DFT results

According to OFR2, hexagonal strontium nickel oxide (SrNiO3) (P6_3mc) has a computed band-gap energy of 1.3 eV.